Task: estimate the PET-MAD-S 1.6 (machine-learned potential) result for ordered Sc0.6Al0.4N (space group Immm).
Answer: elastic Debye temperature 958.2 K

Q: What does r2SCAN+rVV10 give for an O5Ta2(010) slab (space group Cmmm) (film 12.9 angstroms in thickness)?
A: The ionization energy is 5.85 eV.

Q: What does r2SCAN+D3(BJ) give for a S-for-P substitution in CdPSe3 (space group R-3) (12.5% S-doped)?
A: The lattice constant a is 6.547 Å, the lattice constant c is 19.99 Å, the mean distance from the doped site to its 4 nearest neighbours is 2.348 Å and the change in volume per atom is 0.204 %.

Q: What does LDA give for a neutral Ge vacancy (next to 1 Ge and 3 Si) in Ge2Si (space group P3m1) (24-atom cell)?
A: The computed gap between filled and empty levels is 0.000 eV.